monoclinic AgBi2 [C2/m, no. 12] | r²SCAN+rVV10 | interband imaginary permittivity ε″ at 3 eV 5.6 | interband imaginary permittivity ε″ at 5 eV 8.2
trigonal TaVGaC [P-3m1, no. 164] | r2SCAN | interband imaginary permittivity ε″ at 3 eV 16 | interband imaginary permittivity ε″ at 5 eV 11
orthorhombic Pt3Ga2As [Cmcm, no. 63] | r2SCAN | interband imaginary permittivity ε″ at 3 eV 11 | interband imaginary permittivity ε″ at 5 eV 9.2
tetragonal ScNiAl5 [P4/mmm, no. 123] | r2SCAN | interband imaginary permittivity ε″ at 3 eV 19 | interband imaginary permittivity ε″ at 5 eV 8.9